Simulation summary

When antiperovskite Sr3SnO is calculated with PBE, the formation energy is -1.51 eV/atom. We ran r2SCAN on Hf8Fe11Co4Zn [Pmm2] and found that its formation energy is -0.24 eV/atom. We ran r2SCAN on LaNi4C [P6/mmm] and found that its formation energy is -0.18 eV/atom. We ran r2SCAN+U on CaWO4 [I41/a] and found that its formation energy is -2.81 eV/atom. When it is measured, the formation enthalpy is -1645.2 kJ/mol (single crystal, 298 K).